First-principles data

| compound | system | functional | off-center displacement of La [angstrom] |
|---|---|---|---|
| bixbyite indium sesquioxide | La-on-In substitution, In site with C2 symmetry, charge state +2 | DFT (r2SCAN) | 0.21 |